DFT results

Formula, Symmetry, Case, Theory, Remark, Result, measured
vanadium oxide (VO), "Pmmn, #59", (101)-oriented surface, r2SCAN, -, valence band maximum below the vacuum level 1.98 eV, -
samarium hafnium nitride (Sm2HfN3), "C2/m, #12", (131)-oriented surface, r2SCAN, "on (131), N next to Sm, H to N and Sm", dissociation barrier of adsorbed NH3 (r2SCAN) 0.43 eV; r2SCAN TS energy for NH3 dissociation relative to the gas-phase molecule and clean surface -0.31 eV, -
Sc3C2, P2/m, -, r2SCAN, -, compression modulus 101 GPa, -
PdAu6Cd, I4/mmm, (116) surface, r2SCAN, -, WF 4.93 eV, -
HfAl2Ga3La3O14, "P321, #150", -, r2SCAN, -, net magnetization 0.00 μB per atom, -
FeGa3O6, P21/m, -, r²SCAN+U, -, formation energy from the elements -2.05 eV atom⁻¹, -
Zn4Be3H4Te5, P1, -, r²SCANh, -, computed min. direct gap 2.82 eV; theoretical density 4.75 g/cc; E_hull (compound itself excluded from the hull) 21 meV per atom, -
K8Zn11GeS16, C2, -, HSE06, -, computed bandgap 2.93 eV, -
BaPd5 intermetallic, "P6/mmm, #191", (30-31)-oriented surface, r2SCAN, -, WF 3.81 eV, -
TmIrGa, Pnma, (100) surface, r2SCAN, "on (100), nearest to Ir and Tm", r2SCAN energy of CH4 fragments coadsorbed on neighboring sites -0.30 eV, -
sillenite-type GaBi12O20, -, -, r2SCAN, -, theoretical density 9.27 g/cc; E_hull (compound itself excluded from the hull) 23 meV per atom; atomization energy per atom 3.95 eV atom⁻¹; density of states at the Fermi level 0.38 per eV per atom, -
potassium gadolinium hafnium oxide (KGdHfO4), "Pbcm, #57", -, r2SCAN, -, theoretical density 6.87 g/cc; E_hull (compound itself excluded from the hull) 13 meV per atom; atomization energy per atom 6.55 eV atom⁻¹, -
Rb3AlO3, C2/m, (11-1) surface, r2SCAN, -, valence band maximum below the vacuum level 2.70 eV, -
PbBe2P2O8, "P2_1/c, #14", -, G₀W₀@r²SCAN (with r²SCAN's spin-orbit coupling added), -, computed lowest direct G₀W₀ quasiparticle gap including SOC 7.06 eV; computed energy difference between the lowest direct and fundamental quasiparticle gaps (G₀W₀ including spin–orbit coupling) 0.05 eV, -
Ti2ZnAl, P4/mmm, (203) surface, PBEsol, -, γ_surf 2.04 J/m2, -
CuBi intermetallic, "Pmma, #51", -, r²SCAN+rVV10, -, rigidity modulus 15 GPa; elastic modulus (E) 40 GPa, -
potassium calcium fluoride (K2CaF4), "I4/mmm, #139", -, r2SCAN, -, net magnetization 0.00 μB per atom, -
VK2SbS5, "P2_1/m, #11", -, r²SCAN+rVV10, -, rigidity modulus 8 GPa; elastic modulus (E) 21 GPa, -
La4Ir11 intermetallic, "P-3m1, #164", -, r2SCAN, -, compression modulus 189 GPa, -
niobium molybdenum silicide (NbMo2Si6), "C222, #21", -, r2SCAN, -, rigidity modulus 164 GPa; elastic modulus (E) 390 GPa, -
ordered Sr0.75Ca0.25O, "Pm-3m, #221", -, r2SCAN, -, compression modulus 98 GPa, -
NiGeO3, R-3, -, r²SCAN+U, -, formation energy from the elements -1.66 eV atom⁻¹, -
BaYCuSe3, Pnma, interstitial H, "r²SCAN, against HSE06's band edges", -, "donor transition level below the conduction band minimum 0.67 eV; trap depth of the deepest defect level, relative to the nearest band edge 0.67 eV; acceptor ionization energy ΔE_A from the valence band edge 0.96 eV", -
BiAsO4, I41/a, -, r2SCAN, -, compression modulus 143 GPa, -
α-MoTe2, -, -, r2SCAN, -, ε_∞ (r2SCAN) 15.92, "electronic permittivity 20.3 (2H, in the basal plane, infrared reflectivity)"
rhombohedral perovskite TiHgO3(11-26) surface, "R-3c, #167", slab: large, the study of adsorption in HSE06+D4 (starting from r²SCAN's structures), -, energy of adsorption of OH from the D4-corrected HSE06 hybrid functional 1.66 eV, -
manganese tantalum sulfide (MnTa3S6), "P6_322, #182", -, r2SCAN, -, net magnetization 0.44 μB per atom, -
titanium tin tungsten oxide (Ti15Sn4WO40), "P1, #1", -, r2SCAN, -, splitting between the top two valence bands at the VBM 2.64 eV; closest approach in energy of the top valence band to the next lower band around the VBM 1.93 eV; abs(E_v↑ − E_v↓) 0.00 eV, -
ZnFe2(SeO4)4, P-1, (001) surface, the study of adsorption in HSE06+D4 (starting from r²SCAN's structures), -, energy of adsorption of H2O from the D4-corrected HSE06 hybrid functional -0.96 eV; energy of adsorption of NH3 from the D4-corrected HSE06 hybrid functional -1.42 eV; ΔE_ad(H2O) − ΔE_ad(NH3) from D4-corrected HSE06 0.46 eV, -
scandium zirconium tin nitride (ScZr2SnN2), "P6_3/mmc, #194", (10-12)-oriented surface, r2SCAN, -, WF 3.43 eV, -
europium gallium oxide (Eu3GaO), "P4/mbm, #127", -, r2SCAN, -, atomic volume 24.3 Å^3/atom, -
GePoO4, "I4_1/amd, #141", -, HSE06, -, computed bandgap 4.40 eV, -